First-principles data

crystal, system, functional, remark, result
SiO2 on the {0001} faces of 4H-SiC, Si atom (bonded to 3 C at 1.94 to 1.96 Å and 1 Si at 2.59 Å; 1.6 Å from the defect's centre; 0.5 Å into the 4H-SiC from the interface at the Si face (0001) of 4H-SiC) at an O vacancy with added F (charge -1; 0.8 Å into the amorphous SiO2 from the interface at the Si face (0001) of 4H-SiC) in a stack, HSE06 ΔSCF, atoms' shifts narrowly missed their lab check; one small model of the interface; the passivant doesn't stay bonded at the defect; the frozen core made Si's shifts 12% too large in test molecules, Si 2p BE shift vs. the same atom without the defect -0.95 eV
4H-CSi, "S–N defect pair (S_C–N_i), 4H polytype, charge -1, on the C site with 4 Si at 1.88 to 1.90 Å, atom: Si with 1 N at 1.76 Å, 3 C at 1.89 to 1.96 Å and 1 S at 2.27 Å, 1.8 Å from the defect", r2SCAN ΔSCF, such values missed their lab check; the frozen core may make Si's shifts 10 to 20% too large, Si 2p core-level shift relative to the same site in the perfect crystal -0.38 eV; Si 2p core-level shift with respect to the site-averaged pristine bulk value -0.40 eV; initial-state contribution to the Si 2p core-level shift relative to the same site in the perfect crystal -0.30 eV; screening contribution to the Si 2p binding-energy shift with respect to the corresponding site in the pristine crystal -0.08 eV